Simulation summary

- CaPdRuGe2 (space group I-4m2), point defect Cu_Pd, 1-in-5 replacement: DFT-PBEsol substitution energy 1.27 eV
- Y2CrFe (space group R3m), point defect Ni_Cr, 1-in-7 replacement: r²SCAN+rVV10 substitution energy -0.75 eV
- La3BiO7 (space group Cmcm), point defect Lu_La (7-fold site), 1-in-12 replacement: DFT-HSE06 substitution energy -0.09 eV
- Hf3Te2 (space group I4/mmm), point defect Fe_Hf (13-fold site), 1-in-15 replacement: r²SCAN+rVV10 (remark: doubtful) substitution energy 1.84 eV
- Nb3NiSe6 (space group P6_322), point defect Co_Ni, 1-in-4 replacement: DFT-PBEsol (remark: not the ground state) substitution energy -0.05 eV
- MgAgZn2 (space group I4/mmm), point defect Al_Zn, 1-in-16 replacement: DFT-r2SCAN substitution energy 0.20 eV
- Sc3SiTe2 (space group C2/m), point defect P_Te (site 2 of 3), 1-in-12 replacement: DFT-HSE06 substitution energy -0.24 eV
- half-Heusler TiPtGe (space group F-43m), point defect Pb_Ge, 1-in-8 replacement: PET-OMat-S (machine-learned potential) substitution energy 1.40 eV
- Mo2GaC MAX phase (space group P6_3/mmc), point defect In_Mo, 1-in-16 replacement: DFT-PBEsol substitution energy 2.64 eV
- InSb-IV (space group Cmcm), Li substituting for In (site 1 of 2), 1 in 12: PET-OMat-S (machine-learned potential) substitution energy -0.39 eV
- KMnCl3 (space group I4/mcm), point defect S_Cl (2-fold site), 1-in-24 replacement: r²SCAN+rVV10 substitution energy 2.74 eV
- Si11C (space group Pmm2), point defect As_Si (site 5 of 7), 1-in-44 replacement: DFT-r2SCAN substitution energy -0.02 eV